Simulation summary

1. rhombohedral Ga4BP4Sb (R3m), (11-20) facet, 7.6 Å film: DFT-HSE06 (remark: doubtful: it includes the strain energy of another functional's geometry) surface energy 0.4 J/m2
2. tetragonal Sc4SiTe3 (I4/mmm), (100) facet, 5.7 Å film: DFT-HSE06 (remark: doubtful: it includes the strain energy of another functional's geometry) surface energy 0.4 J/m2
3. Ag2Cu3Al8 (Cmmm), (110) surface, 6.8 Å film: DFT-HSE06 (remark: doubtful: it includes the strain energy of another functional's geometry) surface energy 1.1 J/m2
4. tetragonal Ca3Ga2O6 (I4/mmm), (101) facet, 3.7 Å film: r²SCAN+D3(BJ)-ATM surface energy 1.1 J/m2
5. rhombohedral MgFe6Ge4 (R-3m), (10-11) facet, 8.4 Å film: DFT-PBEsol surface energy 1.6 J/m2
6. LiCrGe2O6 (C2/c), (010) surface, 8.5 Å film: PBEsol+SOC (remark: doubtful: it includes the strain energy of another functional's geometry) surface energy 1.8 J/m2
7. tetragonal Hf4PdCu (P4/mmm), (110) facet, 6.7 Å film: DFT-PBEsol surface energy 2.1 J/m2
8. NbRu6Al5 (Immm), (001) surface, 6.4 Å film: r²SCAN+SOC (remark: doubtful: it includes the strain energy of another functional's geometry) surface energy 2.4 J/m2